Simulation summary

cubic Mo (Im-3m), kink in the [001]-directed step bounding the (110) terrace, calculated on vicinal (14 7 -1) with 6.6 Å wide terraces and a kink–kink distance of 10.9 Å, no reconstruction by RPBE on rescaled PBEsol geometries (remark: the same calculation in r2SCAN+rVV10 missed its lab check; not converged with the slab's thickness or the k-mesh; negative in at least one functional, perhaps from numerical error or the kinks' interaction) -> kink formation energy E_k -33 meV